| compound | case | theory | remark | binding energy of occupied level 2 (counted from the highest, with levels of like energy grouped) [eV] | binding energy of occupied level 3 (counted from the highest, with levels of like energy grouped) [eV] | binding energy of occupied level 4 (counted from the highest, with levels of like energy grouped) [eV] |
|---|---|---|---|---|---|---|
| gaseous Sb2 | name: diantimony | G0W0@ωB97X-D3(BJ)//ωB97X-D3(BJ) | not checked against measurements | 9.1 | 14.1 | 18.1 |